{"formula": "zinc-blende AlAs", "sg": "F-43m", "case": "Mn on Al's site", "xc": "r2SCAN with HSE06 band edges", "remark": "less sure for a partly filled d or f shell; this method missed its lab check", "transition level above valence band (0/-1) [eV]": 0.71, "transition level below conduction band (0/-1) [eV]": 1.38}
{"formula": "wurtzite beryllium oxide", "case": "Si interstitial defect", "xc": "hybrid DFT (HSE06)", "remark": "a lower state may be missing; not converged with the cell's size; the host's gap may be too narrow; this method missed its lab check", "transition level above valence band (-2/-4) [eV]": 7.38, "transition level below conduction band (-2/-4) [eV]": 2.19}
{"formula": "monoclinic hafnium oxide", "case": "B incorporated on the Hf sublattice, lowest formation energy configuration for each q", "xc": "DFT (r2SCAN)", "remark": "not checked against measurements", "transition level above valence band (0/-1) [eV]": 0.20, "pressure coefficient of the transition level's height above the valence band (0/-1) [meV/GPa]": 6, "pressure coefficient of the transition level's depth below the conduction band (0/-1) [meV/GPa]": -1}
{"formula": "oxygen interstitial (O_i) in amorphous In-Ga oxide with In:Ga = 3:1", "case": "site hosting a peroxide anion at net defect charge 0, cation–O distances 1.96 Å (Ga) and 2.20 Å (In) for one atom, 1.88 Å (Ga) and 2.56 Å (In) for the other", "xc": "DFT (r2SCAN)", "remark": "a learned potential made the glass; not checked against measurements, and a related check on crystals missed; one site in one model", "transition level above valence band (0/-2) [eV]": 0.72}
{"formula": "trigonal tellurium", "case": "substitutional Br atom", "xc": "DD-RSH-CAM", "remark": "an unsure finite-size correction; spin-orbit coupling matters here, and is left out; a charge may not be stable; this method missed its lab check", "transition level above valence band (+1/0) [eV]": 0.38, "transition level below conduction band (+1/0) [eV]": 0.06, "transition level above valence band (0/-1) [eV]": 0.41, "transition level below conduction band (0/-1) [eV]": 0.03}
{"formula": "C substitutional at the Se site of freestanding single-layer 1T-ZrSe2", "xc": "dielectric-dependent range-separated hybrid r2SCAN", "remark": "a shallow level, mostly set by the cell's size; depends on the cell's size; one charge is never the lowest in HSE06 (negative U); such values missed their lab check", "transition level above valence band (-1/-2) [eV]": 0.74, "transition level below conduction band (-1/-2) [eV]": 1.08, "transition level relative to the vacuum level (-1/-2) [eV]": -5.76}
{"formula": "C", "sg": "Fd-3m", "case": "interstitial Mg", "xc": "G0W0@r2SCAN + r2SCAN relaxation energies", "remark": "the carriers may be the host's own; a lower state may be missing; the host's gap may be too narrow; not converged with the cell's size; not checked against measurements", "transition level above valence band (+1/0) [eV]": 3.38}
{"formula": "β-gallium oxide", "case": "C interstitial defect", "xc": "hybrid DFT (HSE06)", "remark": "a lower state may be missing; the host's gap may be too narrow; this method missed its lab check", "transition level above valence band (+4/+2) [eV]": 2.25, "transition level below conduction band (+4/+2) [eV]": 1.97, "transition level above valence band (+2/0) [eV]": 3.41, "transition level below conduction band (+2/0) [eV]": 0.81}
{"formula": "hexagonal germanium dioxide", "case": "Ru incorporated on the Ge sublattice", "xc": "DD-RSH-CAM", "remark": "less sure for a partly filled d or f shell; the host's gap may be too wide", "transition level above valence band (-1/-3) [eV]": 7.91, "transition level below conduction band (-1/-3) [eV]": 0.75}
{"formula": "Al7BN8", "sg": "#8", "case": "Y incorporated on the Al sublattice, alloy with ordered site occupancy, 4b crystallographic site with 4 adjacent nitrogen atoms, 1.90 Å away on average", "xc": "r2SCAN with HSE06 band edges", "remark": "the carriers may be the host's own; a charge may not be stable; less sure for a partly filled d or f shell; the host's gap may be too narrow", "transition level above valence band (0/-1) [eV]": 4.57, "transition level below conduction band (0/-1) [eV]": 0.51, "transition level above valence band (-1/-2) [eV]": 4.64, "transition level below conduction band (-1/-2) [eV]": 0.45}
{"formula": "B-tantalum pentoxide", "case": "H incorporated on the O sublattice, 8f Wyckoff site, 2 Ta neighbours, mean distance 1.92 Å", "xc": "hybrid DFT (HSE06)", "remark": "the host's gap is unsure; this method missed its lab check", "transition level above valence band (+1/0) [eV]": 4.42, "transition level below conduction band (+1/0) [eV]": 0.34}
{"formula": "I substituting for Se in free-standing monolayer InSe", "xc": "r2SCAN+rVV10+SOC", "remark": "a shallow level, mostly set by the cell's size; depends on the cell's size; such values missed their lab check", "transition level above valence band (+1/0) [eV]": 1.68, "transition level below conduction band (+1/0) [eV]": 0.36, "transition level relative to the vacuum level (+1/0) [eV]": -4.56}
{"formula": "β-silicon nitride", "case": "As incorporated on the N sublattice, N site in a shell of 3 Si, mean radius 1.74 Å, charge states +1 and 0 with net moments of 1 μB and 0 μB respectively, the +1 state being metastable", "xc": "DFT (r2SCAN)", "remark": "one charge is never the lowest (negative U); this method missed its lab check", "transition level above valence band (+1/0) [eV]": 0.32, "transition level below conduction band (+1/0) [eV]": 4.67}
{"formula": "zinc-blende SiGe", "case": "Co interstitial defect, ordered alloy, total magnetic moment 2 μB for q = +1 and 3 μB for q = 0", "xc": "hybrid DFT (HSE06)", "transition level above valence band (+1/0) [eV]": 1.01, "transition level below conduction band (+1/0) [eV]": 0.08}
{"formula": "diamond cubic Si", "sg": "Fd-3m", "case": "Zn on Si's site next to a vacancy of Si, net spin 0 μB at charge 0 and 1 μB at charge -1", "xc": "DFT (r2SCAN)", "remark": "it has rearranged away from the named sites; this method missed its lab check", "transition level above valence band (0/-1) [eV]": 0.51, "transition level below conduction band (0/-1) [eV]": 0.26}
{"formula": "Li atom inserted into amorphous Zr2Al2O7", "case": "averaged over cells with only the lowest-energy site of each counted", "xc": "DD-PBE0 on r2SCAN geometries", "remark": "not checked against measurements; a learned potential made the glass; charge or spin leaves the guest in some cells", "transition level above valence band (+1/0) [eV]": 5.00}